Simulation summary

- normally bonded Si-N pair near the polar-face 4H-SiC/nitrided SiO2 interface, 0.3 Å into the amorphous SiO2 from interface 1, the Si face, (0001), of 4H-SiC against nitrided SiO2, total charge 0, reaction: Si-N + HF → Si-F + H-N: HSE (remark: one path at one site in one model; an end point may not be fully relaxed; more than one step, with one saddle converged; not checked against measurements) reverse activation energy 0.84 eV
- initially clean Cu(111) with 1.5 N atoms added per nm², recoil ejection of N from the surface, outermost surface N, 3-fold coordinated to Cu, kicked straight out along the normal, lateral cell area 0.66 nm², 0 K: r²SCAN molecular dynamics (remark: not checked against measurements) est. post-escape outward K.E. of N (recoil energy 3.786 eV) 0.08 eV, est. post-escape outward K.E. of N (recoil energy 5.242 eV) 1.62 eV
- O-deficient antipolar orthorhombic (Pbca) Hf0.5Zr0.5O2 with 1.56% of the O sites vacant, uncompensated, in-plane lattice fixed to the polar phase's (001) plane at 0% biaxial strain, most stable orientation of this phase, one Hf16Zr16O63 special quasirandom structure: HSE06 on r²SCAN+rVV10 geometries (remark: not checked against measurements) energy difference from the polar Pca2_1 film, E − E_film(Pca2_1) -11.1 meV per formula unit
- c-boron nitride, chlorine atom occupying a nitrogen lattice site, neutral defects at 1e20 cm⁻³: r²SCAN + T-matrix and Boltzmann transport (remark: this method missed its lab check) mean phonon scattering rate at 3 THz due solely to defect-induced IFC changes 0.18 ns⁻¹, mean phonon scattering rate at 4 THz due solely to defect-induced IFC changes 0.59 ns⁻¹, mean phonon scattering rate at 6 THz due solely to defect-induced IFC changes 3.3 ns⁻¹, mean phonon scattering rate at 8 THz due solely to defect-induced IFC changes 13 ns⁻¹, mean phonon scattering rate at 12 THz due solely to defect-induced IFC changes 130 ns⁻¹, mean phonon scattering rate at 16 THz due solely to defect-induced IFC changes 170 ns⁻¹
- amorphous 5:1:6 indium-gallium-zinc oxide, O atom (bonded to 1 In and 3 Zn; 3.04 Å from the defect) at an O vacancy holding one H (charge -1; as H on metal; the missing O was bonded to 3 In and 1 Zn; nearest metals Zn at 1.7 Å, In at 1.9 Å, In at 2.7 Å, Zn at 3.1 Å and In at 3.2 Å): r²SCAN (remark: such values missed their lab check; a learned potential made the glass; metals trap two of the electrons, and in HSE06 such forms are almost never as stable as charge +1) ¹⁷O quadrupolar coupling constant C_Q -2.91 MHz, electric field gradient asymmetry parameter 0.51
- trimolybdenum silicide (Pm-3n, cubic), copper atom occupying a molybdenum lattice site, element-rich limits at μi = μi(pure element) or where a vacancy formation energy reaches zero, other compounds neglected: r²SCAN (remark: not checked against measurements) solution energy of Cu under Mo-rich conditions, relative to bulk Cu 1.97 eV, solution energy of Cu under Si-rich conditions, relative to bulk Cu 1.53 eV
- the aqueous cleavage of the Si-N bond of Si(NHSiH3)(OH)2-NHSiH3 (a cluster model of silicon nitride) by F⁻ with NH4⁺, 3 further explicit waters, etchant at 1 mol/L, its parts already together, associative path: ωB97M-V/C-PCM//B3LYP-D4 (remark: this method missed its lab check; the change with temperature is unreliable; ωB97M-V's Si-N barriers are far below those from measured etch rates) lg(k/s⁻¹) per bond from Eyring theory at 80 °C and c(preassociated etchant) = 1 mol/L 4.1
- a 4-atom Au cluster on Mo(110), with half a layer of O in threefold hollows (2×1), lowest form found, unreacted with the surface: RPBE (remark: the same calculation in r2SCAN+rVV10 missed its lab check; a larger cell may hold a lower, longer shape; a cluster changed between flat and heaped in this method) binding energy per atom relative to isolated adatoms (positive = bound) 0.05 eV, E_detach (one atom to an isolated adatom) -0.13 eV, E/atom above the bulk metal 0.19 eV, average binding energy per atom of the supported cluster, free-atom reference (positive = bound) 2.27 eV, energy required to break up into separate 2- and 2-atom clusters on the surface -0.02 eV
- (2×1)-reconstructed Si0.5Ge0.5(100) with each dimer atom capped by a single H, C atom (in C6H18N3Zr; bonded to 3 H and N; one of 6 alike) of the adsorbed product of the step Si-H* + Zr(NMe2)4 → Si-Zr(NMe2)3* + HNMe2, surface coverage 0.82 nm⁻²: r²SCAN ΔSCF on r²SCAN+rVV10 geometries (remark: not checked against measurements; one random arrangement of the alloy; the product may have lower forms) C 1s chemical shift relative to C bonded to 3 H and N in gaseous tetrakis(dimethylamido)zirconium, averaged over 8 such atoms 0.00 eV, initial-state part of the C 1s shift (relative to C bonded to 3 H and N in gaseous Zr(NMe2)4, a mean over 8 such atoms) 1.02 eV, final-state contribution to the C 1s core-level binding-energy shift relative to C bonded to 3 H and N in gas-phase Zr(NMe2)4, averaged over 8 such atoms -1.02 eV
- dissociation of SiH3N(C(CH3)(NCH(CH3)2))(CH(CH3)2)* into SiH2N(C(CH3)(NCH(CH3)2))(CH(CH3)2)* and H* on the Co(0001) surface: harmonic transition-state theory on rev-vdW-DF2 (remark: this method missed its lab check on barriers; a lower, chelated state may have been missed; the path may rise further; it probably has a faster way to split; only an estimate, as no saddle converged; further bonds break past the saddle) log10(kf/s⁻¹) at 200 °C 10.4, log10(kf/s⁻¹) at 300 °C 10.6, log10(kf/s⁻¹) at 400 °C 10.7
- amorphous In-Zn oxide (In:Zn = 5:1), In atom (neighbours O at 2.03, 2.12 and 2.19 Å; H at 1.78 Å; nearest metal Zn at 3.30 Å; 1.78 Å from the defect) at an O vacancy holding one H (charge +1; as H on metal; the missing O was bonded to 4 In; nearest metals In at 2.0 Å, In at 2.4 Å, In at 2.5 Å, In at 2.7 Å and Zn at 3.1 Å): r²SCAN ΔSCF (remark: not checked against measurements; a learned potential made the glass; without the cell's charged background, about 0.2 eV higher per unit of positive charge) In 3d core-level shift (CLS) from the mean In binding energy in the pristine film 0.44 eV
- β-Si3N4(0001) with 6.0 NH2 and 6.0 NH per nm², band of the symmetric Si-N stretch of NH bonded to two Si (mixed with the symmetric Si-C stretch of CH3 bonded to Si; rock of CH3 bonded to Si; one mode per cell) at the reacting site after the step N-H* + SiMe2(NMe2)2 → N-SiMe2(NMe2)* + HNMe2, 1.5 nm² cell: GGA-PBEsol (remark: not checked against measurements; the product may have lower forms; less sure, as it couples to atoms that were held) surface-normal component of the infrared intensity per cell 1.1 km/mol
- the reaction CH3CH2I* → CH3CHI* + H* on Ru(0001) precovered with 11.8 F per nm², 1.02 nm² cell: rev-vdW-DF2 (remark: the barrier may be far too high, as the path may not begin at the reactant's lowest pose) breaking C-H bond distance at the TS 1.66 Å, magnitude of the imaginary vibrational wavenumber at the saddle point, slab kept rigid 652 cm⁻¹, net Bader charge on the adsorbate in the activated complex 0.41 e, ΔZPE‡ (forward) -0.16 eV
- Pt(PF3)4 on the (111) surface of platinum: optB88-vdW//rev-vdW-DF2 (remark: the same calculation in rev-vdW-DF2 missed its lab check on binding energies) free energy of adsorption with harmonic vibrational contributions at 200 °C and 10 Pa 0.56 eV, free energy of adsorption with harmonic vibrational contributions at 300 °C and 10 Pa 0.83 eV, free energy of adsorption with harmonic vibrational contributions at 400 °C and 10 Pa 1.09 eV
- amorphous 1:3:6 indium-gallium-zinc oxide, O atom (bonded to 1 In, 1 Ga and 1 Zn; 2.82 Å from the defect) at an O vacancy holding one H (charge -1; as H on metal; the missing O was bonded to 1 In, 1 Ga and 2 Zn; nearest metals Zn at 1.9 Å, Zn at 2.0 Å, Ga at 2.0 Å, In at 2.2 Å and Zn at 2.8 Å): LAK on r²SCAN geometries (remark: such values missed their lab check; a learned potential made the glass; it may ionize in a larger cell; metals trap two of the electrons, and in HSE06 such forms are almost never as stable as charge +1) ¹⁷O quadrupolar coupling constant C_Q 2.77 MHz
- ordered In0.5Ga0.5As, Ga PKA, ZB with CuAu ordering, 4 As nearest neighbours, 144-atom cell, 0 K, PKA direction ~3° off [100], 51° off the nearest-neighbour bond, straight-line miss distance 1.9 Å at the As atom 4.5 Å ahead: r²SCAN molecular dynamics (remark: not checked against measurements) stored defect energy after relaxation (17.2 eV PKA) 4.74 eV